r²SCAN run on N interstitial at the Σ5 (210)[001] symmetric tilt GB in fcc Cu, coverage of 1 N per 0.14 nm² of grain boundary, strained in tension perpendicular to the boundary at 0 K without Poisson contraction, 30-site bicrystal supercell with a smallest lateral dimension of 3.6 Å and boundaries separated by 12 Å (remark: not checked against measurements; a rearranged structure's, as it gave way in part first, so it may depend much on the loading steps; usually a few % past an instability) finished: theoretical tensile strength (peak normal stress) = 17.1 GPa
r²SCAN run on ruthenium metal (P6_3/mmc), ordered alloy with silver at a site fraction x = 1/16 on the ruthenium sublattice, charge-neutral Ru15Ag cell with P-6m2 symmetry, under [0001] uniaxial tensile stress, remaining stresses zero (remark: not checked against measurements; run without spin, though a magnetic state lies lower at the highest stress; earlier instabilities weren't tested; the pure host has one before its peak) finished: ideal strength in tension (first peak of the true stress vs. strain curve) = 31.6 GPa, critical engineering strain εc at peak tensile stress = 15 %, solute-induced relative change in the host's ideal strength in tension = -30.6 %